Formula; System; Theory; Remark; Nuclear quadrupole coupling constant C_Q of ¹⁷O [MHz]; Quadrupole asymmetry parameter η
amorphous indium gallium oxide with an atomic In:Ga ratio of 1:5; "O atom (bonded to 3 Ga; 3.11 Å from the defect) at an O vacancy (charge 0; the missing O was bonded to 3 Ga; nearest metals Ga at 1.4 Å, Ga at 1.7 Å, Ga at 2.8 Å, Ga at 3.1 Å and Ga at 3.3 Å)"; r²SCAN; "such values missed their lab check; a learned potential made the glass; includes a lasting rearrangement of the glass"; 5.63; 0.41